Computed values

## am-InGaZnO4, Ga atom (bonded to 4 O; 3.66 Å from the defect) at an O vacancy (charge 0; the missing O was bonded to 2 In and 1 Ga; nearest metals In at 1.4 Å, Ga at 1.7 Å, In at 2.2 Å, Ga at 3.7 Å and Ga at 3.7 Å)
r2SCAN results
remark: not checked against measurements; a learned potential made the glass; with the core hole its sign may differ
initial-state Ga 1s binding energy relative to the average for gallium in the defect-free film: 0.12 eV
Ga 1s binding energy shift without final-state effects, relative to the same atom in the absence of the defect: 0.04 eV